| compound | symmetry | case | functional | remark | result |
|---|---|---|---|---|---|
| gas-phase reaction Ge(NEtMe)4 + NH3 → Ge(NH2)(NEtMe)3 + HNEtMe | - | - | ωB97M(2)//PBE0-D3(BJ) | not checked against measurements | reaction enthalpy at 298 K 9.5 kJ/mol |
| gaseous GaMeI2 | - | name: diiodo(methyl)gallium | binary-encounter-Bethe (BEB) theory on Hartree-Fock orbitals with an ωB97M-V threshold | not checked against measurements | total electron-impact ionization cross section at 10 eV 0.151 Å²; total electron-impact ionization cross section at 12 eV 1.54 Å²; total electron-impact ionization cross section at 15 eV 4.33 Å²; total electron-impact ionization cross section at 20 eV 8.35 Å²; total electron-impact ionization cross section at 30 eV 12.9 Å²; total electron-impact ionization cross section at 50 eV 15.8 Å² |
| the gas-phase dissociative ionization e⁻ + NiOF → NiO + F⁺ + 2 e⁻ | - | - | PBE0-D3(BJ)//ωB97X-D3(BJ) | not checked against measurements; the double hybrid and the other functionals disagree | thermochemical threshold energy at 0 K 21.97 eV |
| gaseous MoF5(NHMe) | - | name: pentafluoro(methylamido)molybdenum | ωB97X-D3(BJ) | - | largest F-Mo-N angle 168 degrees |
| IGZO | P2/m, No. 10 | H interstitial defect, Ga and Zn ordered in rows, charge +1, C1 but nearly Cs symmetry, local vibrational mode: the 2nd highest of 3, a bend or wag of H across its bond to O | RPBE at r²SCAN's lattice | - | harmonic wavenumber 855 cm-1 |
| L12-ordered CuAu₃ | - | - | r²SCAN + Boltzmann transport | this method missed its lab check | electron mean free path at 295 K, as ρλ over the phonon-limited resistivity 20.8 nm; current-weighted electron mean free path at 295 K 22.9 nm |
| amorphous In-Ga-Zn oxide (In:Ga:Zn = 2:2:1) | - | O atom (neighbours Ga at 1.80 Å (which has 4 O), Zn at 1.96 Å (4 O), In at 2.16 Å (6 O); H at 2.27 Å; 2.28 Å from the defect) at interstitial H (charge -1; as H on metal; nearest metals In at 1.8 Å, In at 2.0 Å, Ga at 2.8 Å, In at 3.1 Å and Zn at 3.2 Å) | LAK ΔSCF on r²SCAN geometries | not checked against measurements; a learned potential made the glass; usually not the lowest form at this charge; without the cell's charged background, about 0.2 eV higher per unit of positive charge | core-level O 1s binding-energy shift (relative to its element's mean in the defect-free film) -0.31 eV |
| (2,4-dimethylpentadienyl)(ethylcyclopentadienyl)ruthenium adsorbed on amorphous Al2O3 with 7.2 OH per nm² | - | coverage 0.90 per nm², intact | r²SCAN+rVV10 | one small patch, and a learned potential made the glass; the surface is metastable, as it has a lower form | shortest nonbonded distance from adsorbate Ru to surface H 2.51 Å; largest change in Ru-C bond length on adsorption -0.042 Å |
| yttrium monosilicide | Cmcm, No. 63 | off-center substitutional Cl at the Y site | RPBE + defect scattering theory | not checked against measurements | residual resistivity in the dilute limit (averaged over directions) 64.2 μΩ cm per at.% |
| bare Cu(111) slab | - | reaction [C2H3O2]* + HfCl4 → Cl* + [C2H3O2]HfCl3* at a full inhibitor layer of acetic acid (bound by AcOH → C2H3O2* + ½ H2; 6.7 per nm²), 1.48 nm² cell | r²SCAN+rVV10 | - | reacting Hf-O distance at the transition state 2.96 Å; reacting Hf-Cl distance at the transition state 2.39 Å; reacting Cl-Cu distance at the transition state 3.84 Å |
| interstitial H in amorphous In-Ga-Zn oxide (In:Ga:Zn = 4:1:1) | - | 174-atom sample no. 1 | HSE06 (relaxed in HSE06) + transition-state theory with r²SCAN prefactors | a learned potential made the glass; the activation energy is too high, to judge by measurements | activation energy of the defect's diffusivity (charge +1, 100 to 400 °C) 1.55 eV; log10 of the diffusivity's Arrhenius prefactor in cm²/s (charge +1, 100 to 400 °C) -1.0 |
| wurtzite GaN with 25% Sr and 25% Sn on the cation sublattice | - | stress-free, one quasi-random Ga24Sr12Sn12N48 cell, uniform polarization reversal through the layered hexagonal structure | DFT-r2SCAN | not checked against measurements; a structure has almost no gap, so the k-mesh may be too coarse; an electronic state is unsure | switching barrier 280.9 meV per formula unit; energy of the reversed state relative to the start, with the dopants left in place -5.6 meV per formula unit |
| monocation [Ru(C₆H₄O₂)(H₂O)₄]⁺ in water solution | - | octahedral, doublet, ligand bound by 2 phenolic O; ligand, in any protonation state: catecholate | ωB97M-V/SMD//B3LYP-D4 with no outer waters | - | intrinsic atomic orbital charge on Ru 1.28 e; intrinsic atomic orbital charge on the catecholate ligand -1.07 e; mean intrinsic atomic orbital charge per water ligand 0.20 e; intrinsic atomic orbital charge on the most positive H 0.445 e; spin population on Ru 0.73 |
| acid hydrolysis of the Si–O bond in the low-k organosilicate cluster model Si(CH₃)(OH)₂-OSi(OH)₃ by aqueous H₃O⁺ | - | 3 further explicit waters, etchant at 1 mol/L, associative path | r²SCAN-D4/SMD//B3LYP-D4 | this method missed its lab check; the change with temperature is unreliable; probably too high, as the hydronium must stay beside the bond | log10 of the Eyring rate per bond in s⁻¹ (80 °C, 1 mol/L of etchant) -3.2; log10 of the Eyring rate per bond in s⁻¹ (160 °C, 1 mol/L of etchant) -2.2 |
| 2H-stacked MoS₂ (P63/mmc) in which tantalum substitutes for 2% of the molybdenum atoms (impurity density 3.7×10²⁰ cm⁻³) | - | bulk layered crystal, periodic array of neutral dopants, at the undoped r2SCAN+rVV10 lattice, no spin-orbit coupling | r²SCAN on r²SCAN+rVV10 geometries | not checked against measurements | Fermi level below the valence band edge (undoped host with as many holes in rigid bands) 0.241 eV; density of states at the Fermi level (undoped host with as many holes in rigid bands) 2.3e+21 per eV per cm³ |
| gaseous CoCp(CO)(thf) | - | thf: tetrahydrofuran | ωB97M-V//PBE0-D3(BJ) | a ground state's spin is unsure | ground-state spin multiplicity 3 |
| Si(111), with one H on each top Si atom | - | etch step (*Si)SiF3 + HCl(g) → *SiH + SiClF3(g) (HCl breaking the last Si-Si back bond; once the site has reacted with 2 HF), 1.15 nm² cell | RPBE//r²SCAN+rVV10 | not checked against measurements; other bonds change too | reaction energy (from the separated reactants to the adsorbed products, before desorption) -0.69 eV |
| Ru(0001) whose terrace holds 8.9 F atoms per nm² | - | etch step *RuF4 + *F → RuF5(g) (the Ru is an adatom, and takes F from the terrace), 1.01 nm² cell | transition-state theory on r²SCAN+rVV10 | not checked against measurements; the products lie above the transition state | log10 of the rate constant of crossing the barrier in s⁻¹ (from the start of the path, 25 °C) 1.7; log10 of the rate constant of crossing the barrier in s⁻¹ (from the start of the path, 250 °C) 6.7; log10 of the rate constant of crossing the barrier in s⁻¹ (from the start of the path, 600 °C) 9.3 |
| the reaction AlH(N(CH3)2)2* → AlH(N(CH3)2)* + N(CH3)2* on Al-terminated γ-TiAl(110) | - | - | optB88-vdW//rev-vdW-DF2 | the same calculation in rev-vdW-DF2 missed its lab check | activation barrier from the adsorbed reactant 1.02 eV; energy of the transition state relative to the gas-phase reactant -1.84 eV |
| c-indium oxide | - | complex of Y incorporated on the In sublattice and an In vacancy defect, in the lowest form on its migration path | DFT-PBEsol | a rival form or path lies close; not checked against measurements | lowest principal value of the elastic dipole (positive if it expands the crystal) (charge -3, Fermi level at the valence band top) 9.0 eV; middle principal value of the elastic dipole (positive if it expands the crystal) (charge -3, Fermi level at the valence band top) 11.4 eV; highest principal value of the elastic dipole (positive if it expands the crystal) (charge -3, Fermi level at the valence band top) 15.5 eV |
| AlB2-type TaB2 | P6/mmm | (0001) top surface, current in that plane and perpendicular to [11-20], single crystal with fully diffuse surfaces | r²SCAN + a Boltzmann size-effect model | not checked against measurements; its bulk resistivity comes from a calculation that missed its lab check | thin-film resistivity at 295 K (5 nm thick) 17.5 μΩ cm; thin-film resistivity at 295 K (10 nm thick) 14.6 μΩ cm; thin-film resistivity at 295 K (20 nm thick) 13.1 μΩ cm |
| C on O's site in a stack of orthorhombic Hf0.5Zr0.5O2 between TiN(111) electrodes | - | 1.4 Å from the electrode's outer plane at interface 1, at a site bonded to 3 Ti + 1 Zr, 6.3×10¹³ per cm² | DFT-PBEsol | one site in one model; the defect moves or rebonds away from this site; not checked against measurements | formation energy at the electrode's Fermi level (against graphite and O2 molecules) 3.66 eV |
| amorphous indium gallium zinc oxide with an atomic ratio of In:Ga:Zn = 2:1:1 | - | In atom (neighbours O at 2.03, 2.12, 2.15, 2.16 and 2.47 Å; nearest metal Ga at 3.10 Å; 2.49 Å from the defect) at an O vacancy (charge +1; the missing O was bonded to 3 In and 1 Zn; nearest metals In at 1.4 Å, In at 2.5 Å, In at 2.6 Å, Zn at 2.6 Å and Zn at 3.6 Å) | HSE06 on r²SCAN geometries | not checked against measurements; a learned potential made the glass; it may ionize in a larger cell; this method's Ga and In couplings were 30 to 70% too small in two measured radicals; the isotropic part lacks core polarization; this form is never the stable one in HSE06 | isotropic ¹¹⁵In hyperfine coupling 488 MHz; principal ¹¹⁵In hyperfine value (smallest in size) 478 MHz; principal ¹¹⁵In hyperfine value (middle in size) 479 MHz; principal ¹¹⁵In hyperfine value (largest in size) 507 MHz |
| the reaction SiI3CH3* → CH3* + SiI3* on Si-terminated tetragonal WSi2(112) | - | - | RPBE//rev-vdW-DF2 | only an estimate, as no saddle converged | energy of the transition state relative to the gas-phase reactant 1.77 eV |